We ran transition-state theory on HSE06-D3(BJ)//r2SCAN+rVV10 (no better than guessing on published processes) on the initial uptake of AsH3 with no inhibitor on Si0.5Ge0.5(100)-(2×1), with one H on each dimer atom versus amorphous SiO2 with 4.1 OH per nm² (precursor partial pressure 10 Pa) (remark: r2SCAN+rVV10 missed its lab check on sticking probabilities; first steps on ideal surfaces, not a film's selectivity; one patch of a glass that a learned potential made; the limits are for a further step that takes 1 s or no time; the slab has a lower form; this approach missed its lab check on selectivity) and found that its log10[r_uptake(H-terminated SiGe)/r_uptake(SiO2)] at 400 °C (lower bound) is 1.7, its log10[r_uptake(H-terminated SiGe)/r_uptake(SiO2)] at 500 °C (lower bound) is 1.3, its log10[r_uptake(H-terminated SiGe)/r_uptake(SiO2)] at 600 °C (lower bound) is 0.9, its upper bound on the difference in log10 uptake rate at 400 °C (H-terminated SiGe minus SiO2) is 6.3, its upper bound on the difference in log10 uptake rate at 500 °C (H-terminated SiGe minus SiO2) is 5.2 and its upper bound on the difference in log10 uptake rate at 600 °C (H-terminated SiGe minus SiO2) is 4.4.